DFT results

Formula  System  Method  Remark  Decadic logarithm of the rate coefficient in s⁻¹ for reaction out of the adsorbed state at 400 °C
a-SiO2 (4.1 OH/nm²)  reaction O-H* + MoO2Cl2 → O-MoO2Cl* + HCl at a full inhibitor layer of ethanol (bound by EtOH + OH* → C2H5O* + H2O; 3.4 per nm²), surface cell area 1.45 nm², p = 10 Pa  transition-state theory on optB88-vdW//r2SCAN+rVV10  not checked against measurements; one patch of a glass that a learned potential made; the slab has a lower form; with estimated vibrations  2.9